DFT results

With DFT-r2SCAN, we obtain for BaIn2Sn2 (I4/mmm) a mean net atomic charge of Ba from Bader analysis of 1.30 e, a mean net atomic charge of In from Bader analysis of -0.03 e and a mean net atomic charge of Sn from Bader analysis of -0.62 e.
With DFT-r2SCAN, we obtain for PuWC2 (Pnma) a mean net atomic charge of Pu from Bader analysis of 1.65 e, a mean net atomic charge of W from Bader analysis of 1.55 e and a mean net atomic charge of C from Bader analysis of -1.60 e.
Calculations on CaYCuS3 (Pnma) with DFT-r2SCAN yield a mean net atomic charge of Ca from Bader analysis of 1.53 e, a mean net atomic charge of Y from Bader analysis of 2.03 e, a mean net atomic charge of Cu from Bader analysis of 0.40 e and a mean net atomic charge of S from Bader analysis of -1.32 e.
Calculations on Sc2Pt2Si3 (Cmcm) with DFT-r2SCAN yield a mean net atomic charge of Sc from Bader analysis of 1.59 e, a mean net atomic charge of Pt from Bader analysis of -1.47 e and a mean net atomic charge of Si from Bader analysis of -0.08 e.
With DFT-r2SCAN, we obtain for Ag3RhF6 (C2/m) a mean net atomic charge of Ag from Bader analysis of 0.79 e, a mean net atomic charge of Rh from Bader analysis of 1.65 e and a mean net atomic charge of F from Bader analysis of -0.67 e.
With r2SCAN+rVV10, we obtain for Sr2Pd3InSb4 (P-4m2) a mean net atomic charge of Sr from Bader analysis of 1.43 e, a mean net atomic charge of Pd from Bader analysis of -0.69 e, a mean net atomic charge of In from Bader analysis of 0.41 e and a mean net atomic charge of Sb from Bader analysis of -0.30 e.
With r2SCAN+rVV10, we obtain for CsBaScBr6 (P-31c) a mean net atomic charge of Cs from Bader analysis of 0.87 e, a mean net atomic charge of Ba from Bader analysis of 1.58 e, a mean net atomic charge of Sc from Bader analysis of 1.94 e and a mean net atomic charge of Br from Bader analysis of -0.73 e.
With r2SCAN+rVV10, we obtain for CeAuBi2 (P4/nmm) a mean net atomic charge of Ce from Bader analysis of 1.47 e, a mean net atomic charge of Au from Bader analysis of -0.73 e and a mean net atomic charge of Bi from Bader analysis of -0.37 e.
Calculations on FrCu(SO4)2 (P-1) with DFT-r2SCAN yield a mean net atomic charge of Fr from Bader analysis of 0.95 e, a mean net atomic charge of Cu from Bader analysis of 1.40 e, a mean net atomic charge of S from Bader analysis of 4.05 e and a mean net atomic charge of O from Bader analysis of -1.31 e.
Calculations on HfNi3P2 (C2/m) with DFT-r2SCAN yield a mean net atomic charge of Hf from Bader analysis of 1.81 e, a mean net atomic charge of Ni from Bader analysis of -0.04 e and a mean net atomic charge of P from Bader analysis of -0.85 e.
Calculations on Sr5As4 (Cmce) with r2SCAN+rVV10 yield a mean net atomic charge of Sr from Bader analysis of 1.38 e and a mean net atomic charge of As from Bader analysis of -1.73 e.
With DFT-r2SCAN, we obtain for Nb5Pd4As4 (I4/m) a mean net atomic charge of Nb from Bader analysis of 1.01 e, a mean net atomic charge of Pd from Bader analysis of -0.38 e and a mean net atomic charge of As from Bader analysis of -0.87 e.
With DFT-r2SCAN, we obtain for Ir2(SO4)3 (R-3) a mean net atomic charge of Ir from Bader analysis of 1.68 e, a mean net atomic charge of S from Bader analysis of 4.08 e and a mean net atomic charge of O from Bader analysis of -1.30 e.
With r2SCAN+rVV10, we obtain for C10H14CdN4O4 (P-1) a mean net atomic charge of Cd from Bader analysis of 1.39 e, a mean net atomic charge of C from Bader analysis of 0.51 e, a mean net atomic charge of O from Bader analysis of -1.28 e, a mean net atomic charge of N from Bader analysis of -0.84 e and a mean net atomic charge of H from Bader analysis of 0.14 e.
With DFT-r2SCAN, we obtain for Pd8In2Sb (C2/m) a mean net atomic charge of Pd from Bader analysis of -0.27 e, a mean net atomic charge of In from Bader analysis of 0.77 e and a mean net atomic charge of Sb from Bader analysis of 0.63 e.
With r2SCAN+rVV10, we obtain for C44H24N4 (P-1) a mean net atomic charge of C from Bader analysis of 0.07 e, a mean net atomic charge of H from Bader analysis of 0.07 e and a mean net atomic charge of N from Bader analysis of -1.23 e.
With DFT-r2SCAN, we obtain for VW4Si10 (I4/mmm) a mean net atomic charge of V from Bader analysis of 0.88 e, a mean net atomic charge of W from Bader analysis of 0.11 e and a mean net atomic charge of Si from Bader analysis of -0.13 e.
With r2SCAN+rVV10, we obtain for Sn3Bi2Sb6 (R-3m) a mean net atomic charge of Sn from Bader analysis of 0.37 e, a mean net atomic charge of Bi from Bader analysis of 0.04 e and a mean net atomic charge of Sb from Bader analysis of -0.20 e.
With DFT-r2SCAN, we obtain for Mg8AuGa2 (C2/m) a mean net atomic charge of Mg from Bader analysis of 1.40 e, a mean net atomic charge of Au from Bader analysis of -4.16 e and a mean net atomic charge of Ga from Bader analysis of -3.52 e.
With DFT-r2SCAN, we obtain for KNa2CuF8 (P-1) a mean net atomic charge of K from Bader analysis of 0.92 e, a mean net atomic charge of Na from Bader analysis of 0.91 e, a mean net atomic charge of Cu from Bader analysis of 1.81 e and a mean net atomic charge of F from Bader analysis of -0.57 e.
With DFT-r2SCAN, we obtain for Na3LiAg4Cl8 (R-3m) a mean net atomic charge of Na from Bader analysis of 0.88 e, a mean net atomic charge of Li from Bader analysis of 0.93 e, a mean net atomic charge of Ag from Bader analysis of 0.62 e and a mean net atomic charge of Cl from Bader analysis of -0.75 e.
Calculations on tetragonal Mn2NiGa (I-4m2) with DFT-r2SCAN yield a mean net atomic charge of Mn from Bader analysis of 0.36 e, a mean net atomic charge of Ni from Bader analysis of -0.55 e and a mean net atomic charge of Ga from Bader analysis of -0.17 e.
Calculations on Ba3CaCu (Pm-3m) with DFT-r2SCAN yield a mean net atomic charge of Ba from Bader analysis of 0.84 e, a mean net atomic charge of Ca from Bader analysis of -1.05 e and a mean net atomic charge of Cu from Bader analysis of -1.47 e.
Calculations on LaPdGe2 (Immm) with DFT-r2SCAN yield a mean net atomic charge of La from Bader analysis of 1.53 e, a mean net atomic charge of Pd from Bader analysis of -0.79 e and a mean net atomic charge of Ge from Bader analysis of -0.37 e.
Calculations on Pu2SeF4 (R-3m) with r2SCAN+U yield a mean net atomic charge of Pu from Bader analysis of 2.22 e, a mean net atomic charge of Se from Bader analysis of -1.25 e and a mean net atomic charge of F from Bader analysis of -0.80 e.
With DFT-r2SCAN, we obtain for Sr2AgAu3Al4 (P-4m2) a mean net atomic charge of Sr from Bader analysis of 1.40 e, a mean net atomic charge of Ag from Bader analysis of -1.11 e, a mean net atomic charge of Au from Bader analysis of -2.48 e and a mean net atomic charge of Al from Bader analysis of 1.43 e.
With DFT-r2SCAN, we obtain for Zr2CrSi2 (C2/m) a mean net atomic charge of Zr from Bader analysis of 1.38 e, a mean net atomic charge of Cr from Bader analysis of 0.20 e and a mean net atomic charge of Si from Bader analysis of -1.48 e.
With r2SCAN+rVV10, we obtain for Cs3InBr6 (P42/m) a mean net atomic charge of Cs from Bader analysis of 0.85 e, a mean net atomic charge of In from Bader analysis of 1.54 e and a mean net atomic charge of Br from Bader analysis of -0.68 e.
With DFT-r2SCAN, we obtain for Mg8Pt2Si (Immm) a mean net atomic charge of Mg from Bader analysis of 1.50 e, a mean net atomic charge of Pt from Bader analysis of -4.41 e and a mean net atomic charge of Si from Bader analysis of -3.20 e.
Calculations on Y4CoAl (F-43m) with DFT-r2SCAN yield a mean net atomic charge of Y from Bader analysis of 1.08 e, a mean net atomic charge of Co from Bader analysis of -2.49 e and a mean net atomic charge of Al from Bader analysis of -1.59 e.
Calculations on Ca2Rh5GaGe2 (P4/mbm) with DFT-r2SCAN yield a mean net atomic charge of Ca from Bader analysis of 1.35 e, a mean net atomic charge of Rh from Bader analysis of -0.67 e, a mean net atomic charge of Ga from Bader analysis of 0.37 e and a mean net atomic charge of Ge from Bader analysis of 0.15 e.
Calculations on BaSb2As (C2/m) with r2SCAN+rVV10 yield a mean net atomic charge of Ba from Bader analysis of 1.30 e, a mean net atomic charge of Sb from Bader analysis of -0.47 e and a mean net atomic charge of As from Bader analysis of -0.37 e.